Computed values

At the RPBE on rescaled r²SCAN geometries level, decohesion at a (100) layer of nickel atoms substituting for copper in Cu [Fm-3m] (3.92 Ni per nm² or 1 per 4 primitive cells of the plane, neutral cell, cut between atomic planes 1.79 Å apart) (remark: not checked against measurements) shows a change in the work of rigid separation from the pure host value, per nickel atom of 0.37 eV, a critical stress σ_c for rigid cleavage, estimated at the r²SCAN peak-stress opening of 19.7 GPa and a relative shift of the maximum traction from the pure-crystal value, estimated at the opening of maximum traction in r2SCAN of 8.1 %.

At the r²SCAN+rVV10 on r²SCAN geometries level, decohesion at a (100) layer of nickel atoms substituting for titanium in TiN [Fm-3m] (2.79 Ni per nm² or 1 per 4 primitive cells of the plane, neutral cell, cut between atomic planes 2.12 Å apart, with Ti and N outermost on both sides) (remark: not checked against measurements) shows a change in the work of rigid separation from the pure host value, per nickel atom of -0.16 eV, a critical stress σ_c for rigid cleavage, estimated at the r²SCAN peak-stress opening of 32.3 GPa and a relative shift of the maximum traction from the pure-crystal value, estimated at the opening of maximum traction in r2SCAN of -4.8 %.